{"formula": "the product complex of the gas-phase ligand exchange GaH(C2H5)2 + BH3 → GaH2(C2H5) + BH2CH2CH3", "case": "singlet", "xc": "ωB97X-D3(BJ)", "B–C separation for the bond created by the reaction [Å]": 1.60, "bond order (Mayer) of the B–C bond formed on going from reactants to products": 1.10}